Calculated properties

- CaMoB4 (space group P6/mmm): r²SCAN-L formation energy from the elements -0.37 eV per atom